DFT results

compound	space group	system	method	ionization potential [eV]
MgZn3Te4	I-42m	(102) surface	r²SCAN	5.6
Cu(NO3)2	I41/a	(001) surface	r2SCAN+U+rVV10	7.7
monoclinic WSnNaCs4O3F9 (001) surface	P2_1/m, No. 11	-	r²SCAN	5.9
monoclinic CuNaO2 (10-1) surface	C2/m, No. 12	-	PBEsol	5.4
monoclinic Sc2Ge2O7 (110) surface	C2/c, No. 15	-	r²SCAN	7.7
HfSn2O4	P42/mbc	(110) surface	r2SCAN+rVV10	4.7
MgZrO3	R-3	(0001) surface	r²SCAN	6.1
orthorhombic Cd2HgRb2Te4 (010) surface	I222, No. 23	-	r2SCAN+rVV10	4.8